## Sc4CuAg3 (space group No. 123)
r2SCAN results
unscreened plasma energy of the conduction electrons: 4.96 eV
minimum principal-axis bare plasma energy ħω_p,min: 4.86 eV
first (lowest) plasmon energy: 11.40 eV
−ε′/ε″ (633 nm): 0.36
fraction of incident sunlight absorbed by an opaque specimen: 41 %
luminous transmittance of a 10 nm thick film: 53 %

## Ti4FeCo3 (space group No. 123)
r2SCAN results
logarithmic volume derivative of the magnetic moment: 2.62
bulk modulus −V(∂P/∂V): 154 GPa

## Lu11Y5O24 (space group No. 5)
r2SCAN shifted to the HSE06 gap results
direct-transition absorption onset at α = 1 × 10⁴ cm⁻¹: 5.58 eV
calculated energy difference ΔE (absorption onset minus band gap): 0.05 eV
direct-transition absorption onset at α = 10 × 10⁴ cm⁻¹: 6.58 eV
direct-transition absorption coefficient α(589 nm): 0.00 per μm
ideal solar cell efficiency η (thickness L = 0.5 μm, direct absorption): 0.0 %

## Hf2V3Rh (space group No. 166)
r2SCAN results
number of electrons in occupied 5d states per Hf atom: 3.1
occupied Hf 5d band centre relative to EF: -1.68 eV
number of electrons in occupied 3d states per V atom: 3.9
occupied V 3d band centre relative to EF: -1.40 eV
number of electrons in occupied 4d states per Rh atom: 8.2
occupied Rh 4d band centre relative to EF: -3.58 eV